{"compound": "Mg (single atom) / free-standing pristine 1L GaS", "method": "r2SCAN+rVV10", "remark": "this method missed its lab check", "E_bind at the most favourable binding site, free-atom reference, positive when bound [eV]": 0.13, "penetration transition-state energy vs. free atom [eV]": 1.56, "formation energy at the most stable site, referenced to bulk Mg [eV]": 1.68, "relative energy of the pass-through transition state (zero: Mg atom in its bulk) [eV]": 3.38}
{"compound": "Cu", "space_group": "Fm-3m", "system": "H_i–H_i defect pair, cell with 108 lattice sites, solute–solute distance 3.59 Å, 1 bridging host atom, both H atoms 6-fold coordinated to Cu", "method": "PBEsol on rescaled r2SCAN geometries", "remark": "not checked against measurements", "Eb (positive if bound) [eV]": -0.041}